Calculated properties

[HSE06 hybrid DFT] alpha-Al2O3 [R-3c], interstitial Ir, charge -2, spin 1/2, about C1 symmetry, nucleus: O with 4 Al at 1.88 to 2.02 Å, 2.51 Å from the atom with the most spin (remark: a lower, rearranged state exists): net p spin on the atom (in its PAW sphere) = 0.066 electrons
[PBEsol on HSE06 geometries] m-zirconia, F–Ti complex (FO–TiZr), charge -1, spin 1, on the O site with 3 Zr at a mean 2.09 Å, about C1 symmetry, nucleus: O with 3 Zr at 2.12 to 2.18 Å and 1 Ti at 2.27 Å, 2.27 Å from the atom with the most spin: isotropic ¹⁷O hyperfine coupling a = 1.43 MHz, axial ¹⁷O hyperfine coupling b (A∥ = a + 2b) = 1.35 MHz, net spin on the atom (in its Voronoi cell) = 0.040 electrons
[DD-r2SCAN] anatase TiO2 [I41/amd], vacancy of Ti, net spin 1 μB at charge -1 and 0 μB at charge -2, in a metastable form at charge -2 (remark: one charge is never the lowest (negative U); the host also self-traps holes; such values missed their lab check): vertical emission energy if radiative (hole capture at charge -2) = 0.92 eV
[rev-vdW-DF2] bare rutile SnO2(110), ordered monolayer of C6H6O (R-OH → RO* + H*, R = phenyl, H* on a surface anion), 2.33 molecules per nm², 1 per cell (remark: sensitive to the slab's thickness): mean number of bonds to the surface = 1 per molecule, bond length from the molecule's O to the surface's Sn = 2.11 Å
[HSE06 hybrid DFT] zircon-type hafnium silicate, N–P complex (NO–PSi), global-minimum configuration found for each charge state (remark: not checked against measurements): relaxation volume (charge 0) = -0.6 Å³, slope of the formation energy with tensile biaxial strain in the (001) plane (charge 0) = -21 meV/%, slope of the formation energy with tensile strain under uniaxial stress along [100] (charge 0, minimum over orientations) = -13 meV/%, slope of the formation energy with tensile strain under uniaxial stress along [100] (charge 0, maximum over orientations) = -7 meV/%
[r2SCAN+rVV10] Br-covered Rh(100) at a coverage of 7.0 Br atoms/nm², starting from the clean surface, 1.15 nm^2 surface supercell (remark: its electronic state is in doubt; r2SCAN+rVV10's magnetism here may be an artefact): mean Bader charge (added Br bonded to 4 Rh) = -0.31 e, mean Br-Rh bond length (added Br bonded to 4 Rh) = 2.620 Å
[HSE06 hybrid DFT] alpha-quartz silica [P3221], B–Mg complex (BSi–MgSi), global-minimum configuration found for each charge state (remark: the supercell may bias an open shell's anisotropy; not checked against measurements): change in formation energy at a hydrostatic volume change of -1.5% (charge 0) = -3 meV, change in formation energy at a hydrostatic volume change of +1.5% (charge 0) = 6 meV, change in formation energy at -2% biaxial strain in the (001) plane (charge 0) = -3 meV, change in formation energy at +2% biaxial strain in the (001) plane (charge 0) = 8 meV, change in formation energy at -1% strain under uniaxial stress along [100] in the most favourable orientation (charge 0) = -57 meV, change in formation energy at +1% strain under uniaxial stress along [100] in the most favourable orientation (charge 0) = -46 meV
[DFT (PBEsol)] SiC [P63mc], 6H polytype: lattice constant a = 3.081 Å, lattice constant c = 15.115 Å
[r2SCAN meta-GGA] zinc oxide, S–vacancy complex (SO–VZn), global-minimum configuration found for each charge state (remark: not checked against measurements): lowest principal value of the elastic dipole (positive if it expands the crystal) (charge +1, Fermi level at the valence band top) = 5.1 eV, middle principal value of the elastic dipole (positive if it expands the crystal) (charge +1, Fermi level at the valence band top) = 8.1 eV, highest principal value of the elastic dipole (positive if it expands the crystal) (charge +1, Fermi level at the valence band top) = 10.8 eV
[PBEsol ΔSCF on r2SCAN+rVV10 geometries] pristine Co(0001), B atom (in B2H5; bonded to 3 H and B, and to 3 Co of the surface) of the adsorbed product of the step B2H6 → H* + B2H5* (B2H6 dissociates at its B-H bond), at a coverage of 1.19/nm² (remark: not checked against measurements; the product may have lower forms): core-level B 1s binding-energy shift (relative to B bonded to 4 H and B in gaseous B2H6, after adding the adsorbate-free surface's work function) = -2.11 eV
[ωB97X-D3(BJ)] gas-phase TS for protolytic formation of Ta(CH3)Cl4 from Ta(CH3)2Cl3 and HCl with release of CH4, singlet-state reaction: Ta-C distance (breaking bond) = 2.28 Å, Ta-C Mayer bond order (breaking bond) = 0.84, H-Cl distance (breaking bond) = 1.40 Å, H-Cl Mayer bond order (breaking bond) = 0.69, Ta-Cl distance (forming bond) = 2.78 Å, Ta-Cl Mayer bond order (forming bond) = 0.41
[LC-ωPBE-D3(BJ)/SMD//B3LYP-D4] the aqueous reaction NH2OH + H16Si10 (SMILES [SiH2]1[SiH]2[SiH2][SiH]3[SiH2][SiH]1[SiH2][SiH]([SiH2]2)[SiH2]3) → H17NOSi10 (SMILES NO[SiH]1[SiH]2[SiH2][SiH]3[SiH2][SiH]([SiH2]2)[SiH2][SiH]1[SiH2]3) + H2, undissociated molecules at 1 mol/L in pure water, no explicit solvent (remark: checked against only a few measurements): Gibbs energy of reaction at 25 °C = -34.2 kJ/mol
[LAK on r2SCAN geometries] amorphous In-Ga oxide (In:Ga = 1:5), O atom (bonded to 3 Ga; 2.69 Å from the defect) at interstitial H (charge -1; as H on metal; nearest metals Ga at 1.6 Å, Ga at 2.3 Å, Ga at 2.4 Å, Ga at 2.9 Å and In at 3.2 Å) (remark: such values missed their lab check; a learned potential made the glass; usually not the lowest form at this charge): quadrupole coupling C_Q of ¹⁷O = 6.28 MHz
[PBEsol on HSE06 geometries] gallium nitride, Au at an interstitial site (Au_i), charge +2, spin 1/2, about Cs symmetry, nucleus: Ga with 4 N at 1.90 to 2.01 Å and 1 Ga at 2.73 Å, 5.69 Å from the atom with the most spin (remark: the sign means little, as η is near 1): quadrupole coupling eQVzz/h of ⁶⁹Ga = -30.0 MHz
[r2SCAN meta-GGA] HfO2 [Pca21], Ti on Hf's site next to interstitial H, in its lowest form at each charge (remark: not checked against measurements): relaxation volume (charge -2, Fermi level at the valence band top) = 3.3 Å³, relaxation volume (charge -2, Fermi level at the conduction band bottom) = -0.3 Å³
[rev-vdW-DF2] bare Ru(0001) surface, band of the antisymmetric C-H stretch of CH3 bonded to Si (3 modes per cell) at the reacting site after the step SiMe3* → SiMe2* + Me* (earlier: SiMe3(NMe2) dissociates at its bond to NMe2), supercell cross-section 1.0 nm² (remark: not checked against measurements; the product may have lower forms): infrared intensity (per cell, field normal to the surface) = 1.7 km/mol
[HSE06 on r2SCAN geometries] amorphous gallium zinc oxide with an atomic Ga:Zn ratio of 1:2, Zn atom (bonded to 4 O; 2.52 Å from the defect) at interstitial H (charge -1; as a hydroxyl; nearest metals Ga at 2.4 Å, Zn at 2.4 Å, Zn at 2.5 Å, Zn at 2.6 Å and Zn at 2.7 Å) (remark: such values missed their lab check; a learned potential made the glass; metals trap two of the electrons, and in HSE06 such forms are almost never as stable as charge +1): quadrupole coupling C_Q of ⁶⁷Zn = 19.1 MHz
[r2SCAN meta-GGA] orthorhombic molybdenum mononitride [Pnma], Cl at an interstitial site (Cl_i), lowest-energy site, Cl kicks out N and occupies its site, Cl coordinated by 6 Mo and 7 N, host N displaced off-lattice, Cl referenced to HCl with H2 as by-product (remark: not checked against measurements; the defect's cell may have distorted, which slightly raises its energy; the small cell strains the interstitial, raising its energy): solution energy (without zero-point energy) = 6.73 eV, solution energy (with zero-point energy) = 6.75 eV
[ωB97M-V/SMD//B3LYP-D4] aqueous cleavage of the Si-O bond of Si(OSiH3)2(O⁻)-OSiH3 (a cluster model of SiO2 in an alkali) by water (helped by H3PO4), with 3 extra explicit water molecules and 1 M etchant, via an associative route (remark: this method missed its lab check): Gibbs energy of the reactant complex relative to the separated reactants (25 °C) = -50.4 kJ/mol, Gibbs energy of the first intermediate relative to the separated reactants (adduct, 25 °C) = 1.4 kJ/mol, Gibbs energy of the second transition state relative to the separated reactants (H transfer, 25 °C) = 3.9 kJ/mol, Gibbs energy of the second intermediate relative to the separated reactants (adduct, 25 °C) = -3.1 kJ/mol, Gibbs energy of the third intermediate relative to the separated reactants (adduct, 25 °C) = 0.5 kJ/mol, Gibbs energy of the fourth transition state relative to the separated reactants (Si-O breaks, 25 °C) = 3.3 kJ/mol
[r2SCAN+rVV10] layered hexagonal (held flat) AlN with Zn on 8.33% of the cation sites and Ge on 8.33% of the cation sites, stress-free, one quasi-random Al40Zn4Ge4N48 cell: effective coordination number of Al = 4.5, mean bond length of Al = 1.942 Å, effective coordination number of Zn = 4.5, mean bond length of Zn = 2.050 Å, effective coordination number of Ge = 4.6, mean bond length of Ge = 1.924 Å
[r2SCAN on r2SCAN+rVV10 geometries] clean RuAl(110), Co atom (bonded to 4 C and Co, and to 2 Al of the surface) of intact adsorbed dicobalt hexacarbonyl tert-butylacetylene, at a coverage of 1.00/nm² (remark: partly dissociated, with a bond stretched by over 18%; at best metastable, as a reacted form is lower): Bader charge of Co (ground state) = 0.30 e, Bader charge of Co (with the core hole, counting its charge) = 0.24 e, adsorbate's gain of Bader electrons with the core hole (which overstates the charge transfer) = 0.94
[transition-state theory on r2SCAN+rVV10] Mg/NiAl(110) (single adatom, bare surface) (remark: this method missed its lab check on barriers): rate per path of hopping in the second easiest direction (25 °C) = 670 s⁻¹, rate per path of hopping in the second easiest direction (100 °C) = 60000 s⁻¹, rate per path of hopping in the second easiest direction (250 °C) = 1e+07 s⁻¹, rate per path of hopping in the second easiest direction (400 °C) = 1.8e+08 s⁻¹
[r2SCAN+rVV10] a shorted capacitor of polar (Pca21) HfO2 (001) between Ti-ended TiN(111) electrodes, 8 cation planes thick, rock-salt TiN strained to fit the film, abrupt single-domain model, polarization counted from cubic fluorite, with 1/2 O added and 1/2 H added for each outermost cation at its top interface, polarized toward the top interface, planes counted from the interface that the polarization points away from (remark: not checked against measurements): mean cation Bader charge in cation plane 7 = 2.64 e, mean cation Bader charge in cation plane 8 = 2.41 e
[r2SCAN meta-GGA] Ti_Ga-substituted α-Ga2O3 (R-3c) at an Ti fraction of 1.56% on the Ga site, 6.5×10²⁰ cm⁻³, periodic array of neutral dopants, at the undoped r2SCAN lattice, site symmetry 1 (remark: not checked against measurements; another form is close in energy, and other methods may prefer it): mean linear lattice strain if the cell were freed = 0.069 %, lattice strain along c if the cell were freed = 0.086 %, lattice strain perpendicular to c if the cell were freed = 0.061 %, linear lattice strain per dopant density = 1.07 Å³, calculated change in the band gap from the dopants' lattice strain alone = -0.023 eV
[r2SCAN meta-GGA] bixbyite scandium oxide, interstitial In diffusion, path: the lowest for long-range travel, charge +3 (remark: a rival form or path lies close; not checked against measurements): migration barrier at a hydrostatic volume change of -1.5% = 1.555 eV, migration barrier at a hydrostatic volume change of +1.5% = 1.299 eV, migration barrier at -2% biaxial strain in the (001) plane in the most favourable orientation = 1.557 eV, migration barrier at +2% biaxial strain in the (001) plane in the most favourable orientation = 1.165 eV, migration barrier at -1% strain under uniaxial stress along [110] in the most favourable orientation = 1.438 eV, migration barrier at +1% strain under uniaxial stress along [110] in the most favourable orientation = 1.360 eV
[rev-vdW-DF2 + harmonic transition-state theory] B diffusion in Ir toward the stepped (211) surface, from the preferred subsurface site in the top 2.15 Å to the preferred adsorption site, at 1.4 B atoms per nm² (remark: not checked against measurements; the saddle leads to a state with a displaced host atom): log10 of the rate constant in s⁻¹ (200 °C) = 6.4, log10 of the rate constant in s⁻¹ (300 °C) = 7.6, log10 of the rate constant in s⁻¹ (400 °C) = 8.4
[DFT-LDA] antipolar orthorhombic (Pbca) Hf0.5Zr0.5O2 with La on 9.38% of the cation sites and P on 9.38% of the cation sites, stress-free, one quasi-random Hf13Zr13La3P3O64 cell (remark: not checked against measurements): shortest edge of the pseudocubic cell = 5.044 Å, middle edge of the pseudocubic cell = 5.068 Å, longest edge of the pseudocubic cell = 5.264 Å
[ωB97M-V/C-PCM//B3LYP-D4] cleavage of the Si-C bond in Si(OH)3-CH2F by aqueous F⁻, a cluster model for as-deposited and plasma-treated low-k dielectrics, with 3 extra explicit water molecules and 1 M etchant, via an associative route (remark: this method missed its lab check): Gibbs energy barrier at 25 °C (largest rise from the reactants or any minimum reached first) = 118.9 kJ/mol, log10 of the Eyring rate per bond in s⁻¹ (25 °C, 1 mol/L of etchant) = -8.0
[r2SCAN + T-matrix] rutile germanium dioxide [P42/mnm], Si incorporated on the Ge sublattice (SiGe), charge state q = 0 (remark: not checked against measurements): lowest resonant phonon-scattering frequency (sharp or broad, from the scattering phase shifts) = 6.3 THz
[ωB97M-V/SMD//B3LYP-D4 with no outer waters] [WF3(OH)3]2− in water, S = 1 state in an octahedral environment: Wiberg bond order from W to F = 0.46, lowest Wiberg bond order from W to hydroxide = 0.65, highest Wiberg bond order from W to hydroxide = 0.70
[HSE06 hybrid DFT] β-gallium oxide, N–vacancy complex (NO–VGa), Ga site with 4 O neighbours at a mean 1.84 Å and O site with 3 Ga neighbours at a mean 1.87 Å, magnetic moment 2 μ_B at q = 0 and 1 μ_B at q = -1 (remark: one charge is never the lowest (negative U); such values missed their lab check): relaxation energy (charge 0, from the geometry of charge -1) = 1.57 eV, Huang Rhys factor (charge 0, from the geometry of charge -1) = 57, effective phonon energy (charge 0, along the 0/-1 configuration coordinate) = 24 meV, relaxation energy (charge -1, from the geometry of charge 0) = 1.63 eV, Huang Rhys factor (charge -1, from the geometry of charge 0) = 51, effective phonon energy (charge -1, along the 0/-1 configuration coordinate) = 28 meV
[r2SCAN meta-GGA] tetragonal tin monoxide, F–vacancy complex (FO–VO), charge +1, atom: O with 4 Sn at 2.15 to 2.26 Å, 2.7 Å from the defect: Bader charge of O (ground state) = -1.31 e, change in the Bader charge of O (from the perfect crystal) = 0.01 e